First-principles data

YAlS3 (space group Ama2), (010) surface by r²SCAN+rVV10 -> E_vac − E_VBM 7.20 eV